First-principles data

r2SCAN+rVV10 gives the (11-20) surface of Y2CS (space group P63/mmc) (3.7 Å film) an electron affinity of 2.02 eV. hybrid DFT (HSE06) predicts that the (001) surface of Pb5Sn2Se7 (space group C2/m) (9.5 Å film) has an electron affinity of 3.85 eV. hybrid DFT (HSE06) gives the (010) CuLaO₃ surface (space group Ama2) (19.0 Å thick film) an electron affinity of 3.70 eV. HSE06+D3 gives a two-dimensional crystal of InSbS₂Se (space group P2₁/m) (2 layers thick) an electron affinity of 4.14 eV. DFT (r2SCAN) gives a neutral Te vacancy defect in a sheet of In₂TeS (36-atom supercell) (remark: doubtful) an electron affinity of 4.88 eV. MS-B86bl predicts that the (001) RuGdO₄ surface (space group P2₁/c) (10.8 Å thick film) (remark: not the ground state; doubtful) has an electron affinity of 4.29 eV. SG4 gives a sheet of InGeTe3 (space group P-31m) (2 layers) an electron affinity of 4.39 eV. HISS gives the (112̄0) TlOsO₃ surface (space group R3̄) (5.4 Å thick film) an electron affinity of 3.58 eV. SCAN gives the (100) MgSrGe surface (space group Pnma) (7.8 Å thick film) an electron affinity of 3.33 eV. optPBE-vdW predicts that the (112̄0) AlIn₄As₃Sb₂ surface (space group R3m) (4.4 Å thick film) has an electron affinity of 3.84 eV. DFT (r2SCAN) predicts that the (100) surface of Pb3S2Se (space group Immm) (10.5 Å film) has an electron affinity of 4.22 eV. hybrid DFT (HSE06) gives the (010) W₂K₂O₇ surface (space group P2₁/c) (6.9 Å thick film) an electron affinity of 2.65 eV.